1. InNbPb (Cmcm): PBEsol K<sub>0</sub> 102 GPa